DFT results

Compound  Space group  Case  Theory  Remark  Result
SrPbMo2O8  I-4  -0.8% uniaxial strain along [001]  r2SCAN  -  calculated smallest direct gap 3.617 eV
monoclinic Mg2SnO4  C2/m, #12  +0.75% strain applied along the [100] axis  rigid-ion Morse (force field)  -  volume 11.6 Å³ per atom
orthorhombic SnSi5Ge6  C222, #21  -  r2SCAN  -  calculated band gap 0.64 eV
rhombohedral Fe2PtNi3  R-3m, #166  -  PBEsol  -  density of states within about 0.4 eV of the Fermi level 1.050 states/eV per atom; spin polarisation near the Fermi level -38.08 %; largest spin moment on one atom 2.710 μB
trigonal BaBe2NiB2O6F2  P-3, #147  -  DD-r2SCANH  -  calculated band gap 8.53 eV
rhombohedral CdMg3S2Te2  R3m, #160  -  MS2  -  calculated band gap 1.18 eV
tetragonal Mg2TiO4  I-42d, #122  -  r2SCAN  -  volume 12.6 Å³ per atom
HfFeBC  P4/nmm  +4.5% biaxial strain in the (001) plane, other dimensions held  r2SCAN+SOC  not the ground state  net moment 0.35 μB per atom